First-principles data

According to HSE06 hybrid DFT, a Se_O center in indium gallium zinc oxide (InGaZnO₄) (#10) (Ga and Zn ordered in rows, charge +3, spin 1/2, on the O site with 1 Ga and 3 In at a mean 2.15 Å, about C1 symmetry, nucleus: In with 5 O at 2.08 to 2.25 Å and 1 Se at 2.89 Å, 2.89 Å from the atom with the most spin) (remark: this charge is never the stable one; the isotropic part lacks core polarization) has a ¹¹⁵In isotropic hyperfine constant of 25.2 MHz and an anisotropic ¹¹⁵In hyperfine interaction constant b (A∥ = a + 2b) of 2.78 MHz. At the PBEsol on rescaled r²SCAN geometries level, a substrate-free layer, 0.4 nm thick, parallel to the (110) plane of NiAl intermetallic (#221) (thickness 2 ML, temperature 300 K, current direction [11̄0]) (remark: not checked against measurements) shows a conductance per unit width in the ballistic limit (Fermi energy shifted by -0.2 eV) of 7.37 G₀/nm, a conductance per unit width in the ballistic limit (Fermi energy shifted by -0.1 eV) of 7.66 G₀/nm, a conductance per unit width in the ballistic limit (Fermi energy shifted by +0.1 eV) of 7.04 G₀/nm and a conductance per unit width in the ballistic limit (Fermi energy shifted by +0.2 eV) of 6.43 G₀/nm.